wurtzite Zn0.67Mg0.33O with Be on 16.7% of the cation sites, stress-free, one quasi-random Zn24Mg16Be8O48 cell, single domain by r2SCAN+rVV10 (remark: not checked against measurements) => piezoelectric constant e33 1.44 C/m², piezoelectric constant e31 -0.64 C/m², piezoelectric constant e15 -0.44 C/m², piezoelectric constant e31,f of a clamped film -1.40 C/m²
wurtzite AlN with Ca on 8.33% of the cation sites and Sn on 8.33% of the cation sites, stress-free, one quasi-random Al40Ca4Sn4N48 cell, single domain by r2SCAN+rVV10 (remark: not checked against measurements) => piezoelectric constant e33 1.51 C/m², piezoelectric constant e31 -0.62 C/m², piezoelectric constant e15 -0.39 C/m², piezoelectric constant e31,f of a clamped film -1.15 C/m²
wurtzite-type GaN with scandium substituted on 41.7% of the cation sites, stress-free, one quasi-random Ga28Sc20N48 cell, single domain by GGA-PBEsol (remark: not checked against measurements) => piezoelectric constant e33 1.96 C/m², piezoelectric constant e31 -0.56 C/m², piezoelectric constant e15 -0.24 C/m², piezoelectric constant e31,f of a clamped film -1.84 C/m²
polar orthorhombic (Pca21) Hf0.5Zr0.5O2 with Tm on 18.8% of the cation sites and compensating vacancies on 4.69% of the O sites, stress-free, one quasi-random Hf13Zr13Tm6O61 cell, single domain, axis 1 the long one and 3 along the polarization as counted from fluorite by r2SCAN+rVV10 (remark: not checked against measurements; the polar phase is strongly distorted) => piezoelectric constant e33 -0.49 C/m², piezoelectric constant e31 0.18 C/m², piezoelectric constant e32 -0.69 C/m², piezoelectric constant e15 0.23 C/m², piezoelectric constant e24 0.77 C/m²
polar orthorhombic (Pca21) HfO2 with Al on 6.25% of the cation sites and Nb on 6.25% of the cation sites, stress-free, one quasi-random Hf28Al2Nb2O64 cell, single domain, axis 1 the long one and 3 along the polarization as counted from fluorite by DFT-LDA (remark: not checked against measurements) => piezoelectric constant e33 -1.58 C/m², piezoelectric constant e31 -1.86 C/m², piezoelectric constant e32 -1.56 C/m², piezoelectric constant e15 -0.29 C/m², piezoelectric constant e24 0.76 C/m²
Be/Ti co-substituted wurtzite AlN with cation-site fractions of 16.7% Be and 16.7% Ti, stress-free, one quasi-random Al32Be8Ti8N48 cell, single domain by r2SCAN+rVV10 (remark: not checked against measurements) => piezoelectric constant e33 2.31 C/m², piezoelectric constant e31 -0.47 C/m², piezoelectric constant e15 -0.10 C/m², piezoelectric constant e31,f of a clamped film -1.55 C/m²
polar orthorhombic (Pca21) HfO2 with Cd on 6.25% of the cation sites and compensating vacancies on 3.12% of the O sites, stress-free, one quasi-random Hf30Cd2O62 cell, single domain, axis 1 the long one and 3 along the polarization as counted from fluorite by HSE (remark: not checked against measurements) => piezoelectric constant e33 -1.00 C/m², piezoelectric constant e31 -1.46 C/m², piezoelectric constant e32 -1.32 C/m², piezoelectric constant e15 -0.22 C/m², piezoelectric constant e24 0.43 C/m²
wurtzite-type ZnO with beryllium substituted on 25% of the cation sites, (0001) film at 0% biaxial strain, one quasi-random Zn36Be12O48 cell, single domain by GGA-PBEsol (remark: not checked against measurements) => piezoelectric constant e33 1.06 C/m², piezoelectric constant e31 -0.58 C/m², piezoelectric constant e15 -0.42 C/m², piezoelectric constant e31,f of a clamped film -1.05 C/m²